First-principles data

| Compound | System | Theory | Remark | Internuclear distance of the oxygen-hydrogen bond [Å] | O–Si bond length to the adsorbate [Å] |
|---|---|---|---|---|---|
| Ir(111)-(2×2)-O (θ = 1/4, fcc sites) | surface O atom (bonded to H, and to Si of the adsorbate; 1.8 Å above the adsorbate-free surface's top heavy atom) beside reacted SiH3Cl (split into ClSi (on Ir and O), 2 × H (on Ir) and OH (with O from the slab, with no bond to the surface)), surface coverage 0.98 nm⁻² | r2SCAN+rVV10 | other products may be lower | 0.97 | 1.63 |